First-principles data

trigonal Cd2B (P-3m1, trigonal), on the lattice of Mg2B
functional: r2SCAN
ρλ along the c-axis: 11.88 10⁻¹⁶ Ω m²

Cr2Se3 (R-3c)
functional: rSCAN
net spin moment: 1.20 μB/atom

rhombohedral SrAuNiZn (R3m, rhombohedral)
functional: HSE06
remark: doubtful: it includes the strain energy of another functional's geometry
heat of formation: -0.27 eV per atom

tetragonal ordered Sr0.5Ca0.5PdSi (P4mm, tetragonal)
functional: vdW-DF-C09
heat of formation: -0.72 eV per atom

tetragonal V2Ir3Ga (P4/mmm, tetragonal)
functional: r2SCAN
volume: 13.7 Å3/atom

tetragonal NaAlS2 (P-4m2, tetragonal)
functional: RPA@r2SCAN
heat of formation: -1.50 eV per atom

tetragonal ScCdAg2 (P4mm, tetragonal)
functional: SevenNet-0 (machine-learned potential)
remark: doubtful: it relaxed to a cell whose proportions differ from the given one's by over 8%
second-order elastic constant C44: 27.82 GPa
Poisson's ratio (Voigt–Reuss–Hill average): 0.407

rhombohedral B7P4Sb3 (R3m, rhombohedral)
functional: HSE06
computed direct band gap: 1.756 eV

Mn2FeGa (F-43m)
functional: HSE06
remark: doubtful
min. optical phonon freq. at Γ (imag. as negative): 141.9 cm^-1

rhombohedral TiAlO3 (R-3, rhombohedral), on the lattice of TiRuO3
functional: r2SCAN
min. optical phonon freq. at Γ (imag. as negative): -1232 cm^-1

trigonal ordered Sn0.5Ge1.5C (P3m1, trigonal), at 2.5 GPa
functional: HSE06
min. optical phonon freq. at Γ (imag. as negative): 64.86 cm^-1

orthorhombic V6AlZn (Amm2, orthorhombic)
functional: PET-OMat-S (machine-learned potential)
volume: 13.8 Å3/atom

rhombohedral ScZnAlO4 (R3m, rhombohedral), -3.6% uniaxial strain along [0001]
functional: PBEsol
min. optical phonon freq. at Γ (imag. as negative): 109.9 cm^-1
average lattice thermal conductivity at room temperature: 13.13 W/m·K
in-plane (⊥ c) lattice thermal conductivity at room temperature: 15.86 W/m·K
lattice thermal conductivity parallel to c (300 K): 7.675 W/m·K
mean κ_lat of the monoisotopic crystal at room temperature: 13.33 W/m·K

Ta6NiPt3 (Amm2)
functional: EAM (force field)
speed of sound (shear waves, polycrystal): 1.610 km s⁻¹
Debye temperature derived from elastic moduli: 211.7 K

Hf2PtAu (Cmmm)
functional: PBEsol
remark: doubtful: it relaxed to a cell whose proportions differ from the given one's by over 8%
bulk modulus: 178 GPa

MgNi2Al (P63/mmc)
functional: PBEsol+DMFT
largest persistent d-electron local moment in the paramagnet: 0.052 μ_B
largest instantaneous d-electron local moment: 0.916 μ_B
quasiparticle mass renormalisation: 1.202